First-principles data

Ti$_3$Mo$_2$Al$_2$C$_3$ (R3m, rhombohedral), V$_{Al}^{0}$ center (next to 6 Al and 6 Ti), 40-atom cell, chemical potentials of the pure elements | GAM (remark: doubtful: it includes the strain energy of another functional's geometry) | formation energy E$_f$ 4.5 eV
Ni$_5$InTe (P4/mmm, tetragonal), V$_{Ni}^{0}$ center (12-fold site), 28-atom cell, chemical potentials of the pure elements | DFT-PBEsol | formation energy E$_f$ 0.7 eV